Relaxed structures from a DFT study of Ta on Si's site at the 90° Shockley partial in Si (Fd-3m)

They can include metastable forms and reference structures, such as a clean host or a free molecule. Learned potentials proposed many of the starting structures, and made any amorphous part.

The defect in the dipole's cell (Si575Ta, charge -1), relaxed in r2SCAN:
576
Lattice="18.8602 -18.9094 0.0129 21.0645 18.9094 -0.0214 0 0 15.3992" pbc="T T T"
Si 21.824 -15.348 0.013
Si 21.736 -12.991 0.012
Si 17.281 -12.211 0.009
Si 23.921 -12.161 0.015
Si 10.547 -9.874 0.007
Si 17.257 -9.845 0.01
Si 23.898 -9.819 0.016
Si 19.483 -9.058 0.013
Si 19.516 -6.699 0.017
Si 26.128 -6.698 0.018
Si 8.262 -5.882 0.005
Si 15.069 -5.901 0.007
Si 21.741 -5.907 0.02
Si 28.338 -5.935 0.045
Si 21.85 -3.552 0.023
Si 15.172 -3.535 0.01
Si 3.677 -2.756 0.01
Si 17.445 -2.762 0.015
Si 24.082 -2.759 0.022
Si 17.75 -0.414 0.023
Si 24.299 -0.408 0.039
Si 1.074 0.396 0.009
Si 19.987 0.395 0.011
Si 20.271 2.744 0.017
Si 7.34 2.792 0.001
Si 26.984 2.751 0.022
Si 13.751 2.891 0.022
Si 29.322 3.395 0.014
Si 22.518 3.542 0.017
Si 15.963 3.596 0.015
Si 29.357 5.803 0.006
Si 16.024 5.931 0.014
Si 22.626 5.901 0.01
Si 18.234 6.705 0.008
Si 24.868 6.681 0.012
Si 24.898 9.047 0.002
Si 11.644 9.065 -0.004
Si 18.253 9.053 0.003
Si 13.856 9.81 0.027
Si 20.46 9.848 -0.003
Si 27.133 9.83 0.007
Si 20.422 12.204 -0.013
Si 27.106 12.206 -0.006
Si 22.631 12.996 -0.012
Si 28.396 -3.592 0.072
Si 30.6 -2.864 0.138
Si 3.342 -0.397 0.069
Si 7.63 0.429 0.069
Si 26.514 0.435 0.113
Si 13.835 12.139 0.056
Si 13.358 0.608 0.27
Si 31.065 -0.592 0.549
Si 11.141 0.615 1.258
Si 33.273 -0.597 1.6
Si 11.724 -3.426 1.806
Si 10.582 2.866 1.763
Si 16.309 -16.151 1.916
Si 18.513 -15.35 1.929
Si 18.416 -12.993 1.93
Si 25.024 -12.959 1.925
Si 13.889 -12.261 1.926
Si 20.624 -12.201 1.934
Si 13.89 -9.868 1.923
Si 20.594 -9.845 1.936
Si 27.187 -9.819 1.915
Si 16.13 -9.067 1.937
Si 29.406 -9.098 1.936
Si 9.433 -9.042 1.934
Si 22.802 -9.044 1.941
Si 29.404 -6.779 1.949
Si 16.166 -6.692 1.943
Si 22.83 -6.694 1.944
Si 9.438 -6.638 1.925
Si 18.412 -5.912 1.944
Si 25.045 -5.911 1.942
Si 11.689 -5.825 1.867
Si 4.834 -3.532 1.939
Si 33.735 -2.879 1.898
Si 20.769 -2.754 1.949
Si 14.062 -2.704 1.914
Si 37.675 0.396 1.859
Si 16.98 2.745 1.944
Si 4.073 2.761 1.928
Si 23.607 2.751 1.949
Si 32.719 3.376 1.905
Si 19.205 3.54 1.946
Si 6.226 3.608 1.904
Si 12.717 3.728 1.926
Si 32.714 5.793 1.905
Si 19.307 5.896 1.935
Si 25.982 5.895 1.945
Si 12.739 6.035 1.935
Si 28.253 6.625 1.947
Si 14.958 6.728 1.94
Si 21.53 6.695 1.935
Si 8.342 6.767 1.867
Si 28.27 9.026 1.929
Si 14.961 9.054 1.946
Si 21.561 9.055 1.926
Si 17.157 9.844 1.927
Si 23.785 9.847 1.925
Si 17.118 12.188 1.915
Si 23.758 12.212 1.916
Si 19.308 12.99 1.911
Si 25.981 13.011 1.918
Si 19.201 15.341 1.891
Si 21.388 16.145 1.898
Si 21.057 18.502 1.894
Si 31.599 -6.021 2.012
Si 25.131 -3.559 1.952
Si 18.52 -3.55 1.952
Si 27.343 -2.784 1.985
Si 7.059 -2.704 1.951
Si 14.54 -0.376 2.017
Si 21.001 -0.399 1.965
Si 27.568 -0.424 1.988
Si 4.474 0.414 1.99
Si 16.762 0.393 1.975
Si 23.238 0.409 1.958
Si 30.369 2.634 2.01
Si 25.891 3.532 1.964
Si 31.576 -3.699 2.063
Si 6.789 -0.338 2.103
Si 29.787 0.325 2.273
Si 11.241 -0.342 3.467
Si 34.249 0.334 3.606
Si 36.558 -0.416 3.744
Si 9.47 3.683 3.697
Si 15.061 -13.014 3.845
Si 26.088 -9.07 3.848
Si 12.777 -9.032 3.841
Si 12.795 -6.633 3.823
Si 34.81 -3.605 3.847
Si 8.313 -3.386 3.85
Si 10.663 -2.648 3.754
Si 1.085 0.402 3.82
Si 33.981 2.7 3.799
Si 13.692 2.781 3.834
Si 36.204 3.529 3.815
Si 9.452 6.007 3.769
Si 31.608 6.635 3.841
Si 18.244 9.033 3.847
Si 20.451 9.837 3.849
Si 27.154 9.864 3.847
Si 20.416 12.194 3.836
Si 27.149 12.256 3.839
Si 16.02 12.959 3.847
Si 22.622 12.988 3.837
Si 22.518 15.345 3.823
Si 18.103 16.147 3.815
Si 19.64 -16.147 3.854
Si 21.827 -15.344 3.863
Si 21.731 -12.993 3.86
Si 17.284 -12.217 3.854
Si 23.924 -12.195 3.859
Si 10.549 -9.871 3.855
Si 17.261 -9.852 3.857
Si 23.889 -9.851 3.862
Si 19.486 -9.063 3.861
Si 19.52 -6.704 3.865
Si 26.091 -6.742 3.864
Si 28.305 -6.037 3.867
Si 15.056 -5.873 3.867
Si 21.743 -5.905 3.869
Si 8.325 -5.801 3.858
Si 28.325 -3.729 3.886
Si 21.847 -3.551 3.873
Si 15.132 -3.497 3.877
Si 3.654 -2.764 3.852
Si 24.071 -2.757 3.874
Si 17.424 -2.748 3.88
Si 3.322 -0.405 3.855
Si 24.289 -0.402 3.878
Si 13.439 0.423 3.909
Si 19.98 0.397 3.923
Si 26.505 0.381 3.881
Si 20.276 2.747 3.877
Si 26.987 2.71 3.902
Si 7.295 2.893 3.856
Si 15.913 3.541 3.865
Si 22.523 3.547 3.877
Si 29.357 5.825 3.904
Si 16.004 5.89 3.86
Si 22.633 5.91 3.863
Si 18.217 6.682 3.857
Si 24.875 6.7 3.866
Si 11.646 6.77 3.858
Si 11.642 9.089 3.866
Si 24.912 9.072 3.853
Si 13.862 9.807 3.875
Si 13.846 12.13 3.899
Si 30.467 -2.881 3.998
Si 17.719 -0.399 3.951
Si 29.323 3.427 3.96
Si 7.703 0.603 4.12
Si 29.911 -0.627 4.48
Si 9.908 0.607 5.124
Si 27.735 -0.61 5.591
Si 33.438 -0.422 5.648
Si 10.447 2.851 5.631
Si 11.715 -3.434 5.74
Si 37.687 0.395 5.673
Si 8.356 6.747 5.719
Si 19.221 15.345 5.74
Si 21.406 16.149 5.749
Si 21.094 18.511 5.722
Si 16.296 -16.155 5.766
Si 18.504 -15.358 5.779
Si 18.411 -12.998 5.783
Si 25.022 -12.945 5.798
Si 13.941 -12.206 5.772
Si 20.62 -12.208 5.787
Si 20.587 -9.853 5.789
Si 13.916 -9.831 5.765
Si 27.195 -9.829 5.767
Si 22.795 -9.059 5.787
Si 29.401 -9.065 5.801
Si 9.433 -9.042 5.781
Si 16.151 -9.049 5.78
Si 16.183 -6.683 5.782
Si 22.818 -6.712 5.794
Si 29.399 -6.742 5.811
Si 9.437 -6.643 5.78
Si 31.607 -6.008 5.829
Si 18.427 -5.908 5.79
Si 25.029 -5.939 5.79
Si 11.685 -5.831 5.761
Si 18.537 -3.551 5.794
Si 25.094 -3.602 5.8
Si 4.817 -3.548 5.771
Si 27.304 -2.89 5.799
Si 20.785 -2.752 5.802
Si 33.704 -2.79 5.754
Si 7.027 -2.706 5.765
Si 14.023 -2.697 5.825
Si 21.083 -0.404 5.83
Si 4.308 0.407 5.81
Si 23.327 0.403 5.835
Si 16.963 2.743 5.798
Si 4.075 2.772 5.777
Si 23.615 2.753 5.806
Si 19.196 3.537 5.796
Si 25.886 3.531 5.811
Si 32.861 3.51 5.761
Si 6.233 3.629 5.799
Si 12.661 3.582 5.761
Si 12.705 5.929 5.771
Si 19.302 5.896 5.786
Si 25.981 5.899 5.794
Si 32.786 5.884 5.76
Si 14.925 6.677 5.783
Si 21.528 6.691 5.787
Si 28.234 6.676 5.8
Si 14.949 9.011 5.787
Si 21.559 9.052 5.775
Si 28.262 9.058 5.779
Si 17.15 9.812 5.77
Si 23.782 9.844 5.776
Si 17.127 12.155 5.755
Si 23.75 12.207 5.764
Si 19.31 12.987 5.758
Si 25.973 12.997 5.762
Si 31.58 -3.684 5.871
Si 6.521 -0.372 5.878
Si 16.594 0.402 5.872
Si 30.638 2.685 5.858
Si 14.271 -0.336 5.959
Si 31.259 0.376 6.075
Si 9.813 -0.372 7.311
Si 34.828 -3.636 7.642
Si 10.411 -2.68 7.596
Si 36.721 -0.41 7.633
Si 26.849 0.349 7.63
Si 34.513 0.374 7.558
Si 9.465 3.676 7.591
Si 9.442 5.999 7.647
Si 19.634 -16.15 7.708
Si 21.824 -15.349 7.714
Si 15.072 -12.994 7.704
Si 21.735 -12.992 7.713
Si 17.293 -12.202 7.71
Si 23.921 -12.162 7.715
Si 10.555 -9.856 7.708
Si 17.264 -9.836 7.712
Si 23.898 -9.82 7.715
Si 19.489 -9.052 7.715
Si 12.79 -9.047 7.693
Si 26.106 -9.038 7.693
Si 12.819 -6.664 7.674
Si 19.524 -6.692 7.72
Si 26.128 -6.699 7.713
Si 8.262 -5.88 7.705
Si 15.075 -5.895 7.709
Si 21.751 -5.9 7.722
Si 28.341 -5.933 7.736
Si 8.187 -3.507 7.694
Si 15.176 -3.531 7.712
Si 21.861 -3.54 7.73
Si 3.677 -2.755 7.711
Si 17.45 -2.758 7.72
Si 24.097 -2.747 7.725
Si 17.759 -0.411 7.735
Si 24.506 -0.411 7.703
Si 1.069 0.396 7.715
Si 20.004 0.395 7.734
Si 20.276 2.745 7.723
Si 27.058 2.715 7.699
Si 34.018 2.712 7.688
Si 7.338 2.792 7.701
Si 13.748 2.891 7.724
Si 22.524 3.543 7.728
Si 29.36 3.461 7.724
Si 15.959 3.598 7.717
Si 36.225 3.55 7.685
Si 29.372 5.849 7.706
Si 16.022 5.933 7.714
Si 22.628 5.903 7.715
Si 11.645 6.745 7.692
Si 18.231 6.708 7.709
Si 24.87 6.684 7.718
Si 31.619 6.656 7.686
Si 11.643 9.071 7.702
Si 18.252 9.055 7.702
Si 24.898 9.051 7.704
Si 13.863 9.793 7.708
Si 27.132 9.836 7.707
Si 20.459 9.851 7.698
Si 13.85 12.115 7.717
Si 20.423 12.207 7.688
Si 27.105 12.21 7.694
Si 16.03 12.936 7.669
Si 22.63 13 7.689
Si 22.533 15.358 7.682
Si 18.117 16.136 7.661
Si 28.394 -3.59 7.751
Si 30.608 -2.865 7.832
Si 3.339 -0.396 7.772
Si 7.625 0.429 7.767
Si 13.35 0.609 7.972
Si 31.138 -0.602 8.227
Si 11.135 0.615 8.959
Si 33.322 -0.613 9.301
Si 11.724 -3.424 9.506
Si 10.58 2.867 9.463
Si 16.313 -16.149 9.628
Si 18.516 -15.349 9.635
Si 18.418 -12.992 9.634
Si 25.025 -12.956 9.626
Si 13.907 -12.239 9.628
Si 20.626 -12.201 9.636
Si 13.902 -9.851 9.625
Si 20.595 -9.846 9.637
Si 27.189 -9.814 9.617
Si 16.139 -9.056 9.639
Si 29.402 -9.079 9.644
Si 9.435 -9.037 9.636
Si 22.803 -9.046 9.642
Si 16.175 -6.682 9.645
Si 22.833 -6.699 9.646
Si 9.439 -6.634 9.625
Si 18.421 -5.905 9.646
Si 25.049 -5.92 9.642
Si 11.69 -5.822 9.568
Si 4.833 -3.532 9.641
Si 33.774 -2.899 9.579
Si 14.061 -2.703 9.614
Si 23.378 0.39 9.628
Si 37.686 0.398 9.598
Si 16.977 2.75 9.646
Si 23.644 2.741 9.641
Si 4.073 2.763 9.629
Si 32.759 3.426 9.607
Si 19.203 3.544 9.646
Si 25.93 3.499 9.641
Si 6.225 3.61 9.605
Si 12.714 3.728 9.627
Si 32.738 5.828 9.608
Si 19.305 5.9 9.635
Si 26.002 5.876 9.63
Si 12.738 6.036 9.636
Si 28.259 6.641 9.649
Si 14.956 6.731 9.639
Si 21.529 6.698 9.636
Si 8.343 6.772 9.568
Si 28.272 9.036 9.629
Si 14.96 9.057 9.643
Si 21.56 9.058 9.626
Si 17.157 9.844 9.625
Si 23.784 9.85 9.626
Si 17.119 12.187 9.614
Si 23.757 12.215 9.618
Si 19.309 12.99 9.613
Si 25.981 13.011 9.62
Si 19.206 15.341 9.598
Si 21.391 16.146 9.605
Si 21.065 18.504 9.614
Si 29.407 -6.752 9.652
Si 31.628 -6.08 9.674
Si 31.641 -3.781 9.696
Si 25.126 -3.577 9.653
Si 18.531 -3.543 9.654
Si 27.341 -2.802 9.675
Si 7.058 -2.704 9.652
Si 20.783 -2.748 9.653
Si 27.696 -0.471 9.679
Si 14.536 -0.375 9.716
Si 21.091 -0.399 9.652
Si 4.473 0.415 9.693
Si 16.755 0.397 9.674
Si 30.435 2.712 9.694
Si 6.788 -0.338 9.803
Si 30.064 0.387 9.997
Si 11.239 -0.343 11.167
Si 34.191 0.311 11.35
Si 9.469 3.684 11.398
Si 15.055 -13.019 11.55
Si 12.778 -9.029 11.542
Si 12.797 -6.631 11.523
Si 10.662 -2.649 11.454
Si 36.523 -0.421 11.463
Si 1.092 0.405 11.533
Si 33.967 2.686 11.511
Si 13.691 2.781 11.533
Si 36.191 3.521 11.521
Si 9.451 6.008 11.469
Si 31.61 6.642 11.542
Si 24.884 6.688 11.55
Si 18.241 9.036 11.549
Si 24.916 9.063 11.545
Si 27.155 9.862 11.549
Si 20.413 12.195 11.54
Si 27.149 12.254 11.54
Si 16.021 12.952 11.547
Si 22.62 12.987 11.539
Si 22.515 15.344 11.53
Si 18.097 16.146 11.52
Si 19.644 -16.144 11.559
Si 21.831 -15.338 11.566
Si 21.738 -12.985 11.562
Si 17.28 -12.22 11.557
Si 23.932 -12.182 11.561
Si 10.553 -9.867 11.556
Si 17.26 -9.854 11.559
Si 23.903 -9.833 11.563
Si 19.485 -9.064 11.562
Si 26.107 -9.043 11.551
Si 19.523 -6.705 11.566
Si 26.122 -6.703 11.57
Si 28.34 -5.968 11.587
Si 15.057 -5.871 11.566
Si 21.747 -5.907 11.569
Si 8.325 -5.802 11.559
Si 21.856 -3.554 11.574
Si 28.408 -3.63 11.597
Si 34.807 -3.616 11.553
Si 15.133 -3.496 11.575
Si 8.313 -3.387 11.55
Si 30.673 -2.882 11.604
Si 3.652 -2.765 11.556
Si 24.083 -2.763 11.574
Si 17.426 -2.746 11.577
Si 3.327 -0.405 11.562
Si 17.733 -0.399 11.632
Si 24.391 -0.426 11.58
Si 13.436 0.423 11.607
Si 20.001 0.395 11.589
Si 26.639 0.375 11.615
Si 20.285 2.746 11.566
Si 27.027 2.71 11.589
Si 7.295 2.894 11.556
Si 15.91 3.547 11.565
Si 22.534 3.541 11.558
Si 29.365 5.83 11.596
Si 16 5.898 11.563
Si 22.639 5.904 11.555
Si 18.215 6.685 11.557
Si 11.644 6.772 11.558
Si 11.641 9.092 11.566
Si 13.863 9.804 11.577
Si 20.449 9.838 11.55
Si 13.848 12.123 11.6
Si 29.342 3.439 11.654
Si 7.704 0.603 11.82
Ta 29.148 -0.923 11.887
Si 9.909 0.607 12.825
Si 33.219 -0.461 13.335
Si 10.448 2.851 13.33
Si 11.715 -3.435 13.439
Si 33.683 -2.797 13.448
Si 37.67 0.389 13.376
Si 8.357 6.748 13.419
Si 19.207 15.345 13.447
Si 21.083 18.509 13.426
Si 16.289 -16.159 13.469
Si 18.499 -15.358 13.481
Si 18.41 -12.999 13.484
Si 25.023 -12.943 13.498
Si 13.916 -12.229 13.473
Si 20.621 -12.205 13.487
Si 13.905 -9.848 13.464
Si 20.592 -9.848 13.489
Si 27.195 -9.828 13.469
Si 16.141 -9.059 13.48
Si 29.397 -9.062 13.497
Si 9.432 -9.045 13.482
Si 22.803 -9.047 13.487
Si 16.177 -6.691 13.48
Si 22.832 -6.697 13.494
Si 29.402 -6.738 13.523
Si 9.437 -6.645 13.481
Si 31.612 -6.027 13.543
Si 18.421 -5.913 13.487
Si 25.049 -5.912 13.496
Si 11.684 -5.832 13.461
Si 18.533 -3.555 13.49
Si 25.139 -3.568 13.493
Si 4.818 -3.55 13.472
Si 20.78 -2.754 13.494
Si 27.355 -2.79 13.543
Si 7.028 -2.707 13.466
Si 14.023 -2.698 13.523
Si 21.073 -0.406 13.5
Si 4.316 0.408 13.512
Si 23.308 0.402 13.486
Si 30.576 2.565 13.535
Si 16.965 2.743 13.492
Si 23.612 2.75 13.491
Si 4.078 2.773 13.477
Si 19.2 3.536 13.486
Si 25.881 3.531 13.486
Si 32.799 3.456 13.461
Si 6.235 3.631 13.499
Si 12.663 3.581 13.46
Si 32.758 5.843 13.459
Si 12.707 5.927 13.468
Si 19.304 5.895 13.482
Si 25.983 5.897 13.484
Si 14.923 6.686 13.488
Si 21.531 6.688 13.479
Si 28.238 6.664 13.497
Si 14.943 9.024 13.499
Si 21.56 9.049 13.472
Si 28.264 9.049 13.481
Si 17.148 9.814 13.474
Si 23.785 9.837 13.471
Si 17.12 12.157 13.462
Si 23.752 12.201 13.462
Si 19.304 12.987 13.461
Si 25.974 12.995 13.463
Si 21.395 16.147 13.453
Si 31.569 -3.717 13.573
Si 6.526 -0.373 13.579
Si 30.884 0.165 13.625
Si 16.598 0.402 13.555
Si 27.589 -0.429 13.69
Si 14.275 -0.337 13.652
Si 9.816 -0.372 15.011
Si 34.413 0.343 15.201
Si 10.412 -2.68 15.296
Si 36.652 -0.414 15.31
Si 9.467 3.675 15.29
Si 9.443 5.998 15.346
Si 19.635 -16.15 15.405
Si 15.058 -13.009 15.4
Si 12.781 -9.059 15.391
Si 26.105 -9.037 15.394
Si 12.815 -6.673 15.372
Si 34.79 -3.632 15.356
Si 8.188 -3.508 15.393
Si 33.985 2.685 15.377
Si 36.198 3.534 15.381
Si 31.599 6.631 15.384
Si 11.648 6.741 15.387
Si 16.019 12.942 15.378
Si 22.532 15.355 15.379
Si 18.087 16.136 15.363
